Compound, System, Theory, Remark, Result
"O-Ru(C₆H₆)(chd·H)*-modified a-HfO₂ (6.7 OH per square nanometre), the chemisorbed product of O-H* + Ru(C₆H₆)(chd) → O-Ru(C₆H₆)(chd·H)*", "H2 adsorbed, A = 1.19 nm² per cell", r2SCAN+rVV10, one patch of a glass that a learned potential made, "adsorption-induced change in cell dipole moment, positive with the positive end outward 0.01 e Å; shift in the adsorption energy due to zero-point vibrations 0.06 eV; harmonic entropy change of adsorption, ΔS_ads(250 °C, 1 bar) -73 J/(mol K)"
bare TiN(100), "reaction [CH3O]* + Mo(CO)6 → [CH3O]Mo(CO)5* + CO at a full inhibitor layer of trimethoxy(phenyl)silane (bound by SiPh(OMe)3 → SiC8H11O2* + CH3O*; 1.1 per nm²), 1.78 nm² cell", rev-vdW-DF2//r2SCAN+rVV10, not checked against measurements; an unconfirmed saddle, transition-state energy relative to the separated reactants 0.84 eV; activation barrier from the adsorbed state 1.64 eV
a-SiO₂ slab with 4.1 surface OH per nm², "reaction O-H* + AlH3(NMe3) → O-AlH2(NMe3)* + H2 (AlH3(NMe3) = trihydrido(trimethylamine)aluminium), 1.45 nm² surface unit cell, gas-phase pressure of 10 Pa", transition-state theory on rev-vdW-DF2//r2SCAN+rVV10, not checked against measurements; one patch of a glass that a learned potential made; the slab has a lower form, "250 °C desorption rate constant of the gaseous product, as log10(k/s⁻¹) 12.7"